Computed values

HSE06 on r2SCAN geometries gives an O atom (bonded to 2 In and 2 Ga; 3.56 Å from the defect) at an O vacancy holding one H (charge -1; as H on metal; the missing O was bonded to 3 In and 1 Ga; nearest metals Ga at 1.7 Å, In at 2.0 Å, In at 2.4 Å, In at 2.7 Å and In at 2.9 Å) in amorphous oxide of In and Ga in the atomic ratio 1:1 (remark: such values missed their lab check; a learned potential made the glass; the structure isn't a minimum in HSE06; it may ionize in a larger cell; metals trap two of the electrons, and in HSE06 such forms are almost never as stable as charge +1; the sign means little, as η is near 1) a quadrupole coupling C_Q of ¹⁷O of -2.07 MHz.
r2SCAN meta-GGA gives an O atom (bonded to 3 Ga at 1.81 to 2.10 Å) in amorphous oxide of In and Ga in the atomic ratio 1:2 (pristine structure from quench run 7) (remark: such values missed their lab check; a learned potential made the glass) a quadrupole coupling C_Q of ¹⁷O of 5.59 MHz and a field-gradient asymmetry η of 0.62.